{"compound": "stannite-type Cu2HgSnTe4", "system": "Sn-site Pd, substitution level 1/4", "method": "HSE06", "remark": "doubtful: a missing or small moment may come from starting with too little spin, or none", "theoretical gap between filled and empty levels [eV]": 0.000}
{"compound": "Ta5NbW3Ru3", "space_group": "No. 6", "system": "neutral Ru vacancy (site 1 of 3), relative to the pure elements, supercell of 24 atoms", "method": "vdW-DF3-opt1", "remark": "doubtful: it includes the strain energy of another functional's geometry", "defect formation energy [eV]": 3.09}
{"compound": "HgZn2Te3", "space_group": "No. 8", "method": "SCAN", "theoretical widest gap near the Fermi level [eV]": 0.611, "theoretical gap between filled and empty levels [eV]": 0.611}
{"compound": "CoPt2Cu(100) surface", "space_group": "No. 139", "system": "d_slab = 3.8 Å", "method": "PBEsol+DMFT", "theoretical band gap [eV]": 0.00}